| Formula | Space group | Case | Functional | Remark | Result |
|---|---|---|---|---|---|
| monoclinic Ba2SrPbTe4 | P2/m, monoclinic | - | SCAN | - | hole mass (harmonic mean over directions) 0.637 m_e |
| tetragonal BaZrN2 | P4/nmm, tetragonal | -1.5% uniaxial strain along [001] | r²SCAN | - | hole mass (harmonic mean over directions) 0.541 m_e; energy relative to the unstrained cell 1.455 meV/atom; uniaxial stress, positive in tension -1.615 GPa |
| bromoform (CHBr3) | P6_3, hexagonal | at 4 GPa | rVV10 | doubtful | hole mass (harmonic mean over directions) 0.870 m_e |
| tetragonal Pb2LiCuS2F2 | P-4m2, tetragonal | -2.4% biaxial strain in the (001) plane | r²SCAN | - | hole mass (harmonic mean over directions) 1.097 m_e; energy relative to the unstrained cell 7.371 meV/atom; mean in-plane stress, positive in tension -2.627 GPa |